We ran DFT (LDA) on a Cr substitutional on vanadium (Cr_V) in tetragonal VMo7 (P4/mmm, No. 123) (site fraction 1/4) (remark: doubtful: it includes the strain energy of another functional's geometry) and found that its substitution energy is 0.81 eV.